When tin at the arsenic position in Ga7AlP6As2 (Cmm2) (substituted fraction x = 1/4) is calculated with DFT (LDA) (remark: doubtful: it includes the strain energy of another functional's geometry), the substitution energy is 1.57 eV.

When Nb substituting for Ge in alpha-cristobalite GeO2 (P41212) (1 in 8) is calculated with DFT-PBEsol, the substitution energy is -1.41 eV.

When Ru substituting for Ir in Ti2IrAl3 (P63/mmc) (1 in 6) is calculated with DFT-r2SCAN, the substitution energy is 1.00 eV.

We ran DFT-HSE06 on bismuth at the tellurium position in Ag2ZnGeTe4 (I-4) (substituted fraction x = 1/16) (remark: doubtful: it includes the strain energy of another functional's geometry) and found that its substitution energy is 1.60 eV.

We ran MS-B86bl on niobium at the copper position in hexagonal beta-CuCNS (substituted fraction x = 1/8) (remark: doubtful: it includes the strain energy of another functional's geometry) and found that its substitution energy is 2.46 eV.

We ran DFT-HSE06 on Y substituting for Sr in Sr2Zn4AlSn3 (P-4m2) (1 in 8) and found that its substitution energy is 0.30 eV.

When bismuth at the antimony position (site 4 of 7) in In5Al3PSb7 (Pm) (substituted fraction x = 1/14) is calculated with DFT-HSE06 (remark: doubtful: it includes the strain energy of another functional's geometry), the substitution energy is 0.46 eV.

When nickel at the iridium position (site 1 of 3) in Ca2Ir4InGe3 (C222) (substituted fraction x = 1/12) is calculated with DFT-r2SCAN, the substitution energy is 0.67 eV.

We ran DFT-r2SCAN on Hg substituting for B (site 3 of 5) in GaB5P6 (P1) (1 in 10) and found that its substitution energy is 3.44 eV.

When zinc at the vanadium position in L10 VIr (substituted fraction x = 1/16) is calculated with SG4 (remark: doubtful: it includes the strain energy of another functional's geometry), the substitution energy is 0.71 eV.

When Se substituting for As (site 3 of 3) in Al6P2As3Sb (P3m1) (1 in 12) is calculated with r2SCAN+D4, the substitution energy is 0.66 eV.

We ran DFT-PBEsol on cadmium at the silicon position (site 2 of 2) in 4H-SiC (substituted fraction x = 1/16) and found that its substitution energy is 5.70 eV.

When bismuth at the antimony position in Hf10VSnSb4 (C2) (substituted fraction x = 1/8) is calculated with DFT-r2SCAN, the substitution energy is 1.00 eV.

We ran DFT-PBEsol on silicon at the carbon position (site 3 of 4) in Hf2TiC3 (P-3m1) (substituted fraction x = 1/24) and found that its substitution energy is 3.39 eV.

We ran SevenNet-l3i5 (machine-learned potential) on oxygen at the boron position (9-fold site) in Ta3B4 (Immm) (substituted fraction x = 1/20) and found that its substitution energy is 0.49 eV.

When germanium at the indium position in Y4Ru3In (P4/mmm) (substituted fraction x = 1/4) is calculated with rMS-RPBEl (remark: doubtful: it includes the strain energy of another functional's geometry), the substitution energy is -0.44 eV.